Computed values

| Compound | Space group | Case | Theory | Remark | F 1s core-level binding energy shift relative to substitutional F on the O site in charge state +1 [eV] |
|---|---|---|---|---|---|
| monoclinic HfO2 | P21/c | fluorine-fluorine pair (FO–FO), charge -2, on the O site with 3 Hf at 2.04 to 2.14 Å, atom: F with 3 Hf at 2.16 to 2.80 Å, 1 F at 2.29 Å and 4 O at 2.43 to 2.74 Å, part of the defect | PBEsol ΔSCF on r2SCAN geometries | such values missed their lab check, which had only other elements | -1.69 |